Computed values

Within HISS, a sheet of Nb₂Sn₃S₆Se₄ (Cm, #8) (2 layers) (remark: doubtful) is found to have a CBM depth below vacuum of 5.4 eV.

Within HSE06, the (110) CsRbTe₃ surface (Cmc2₁, #36) (6.8 Å film) is found to have a CBM depth below vacuum of 2.4 eV.

Within HSE06, the (010) scandium(III) telluride surface (C2/m, #12) (6.1 Å film) is found to have a CBM depth below vacuum of 3.8 eV.

The point defect Cl_O (site 1 of 3) in a sheet of SnI₂O₆F₂ (1 in 18) was studied in r2SCAN (remark: doubtful), where its CBM depth below vacuum equals 5.4 eV.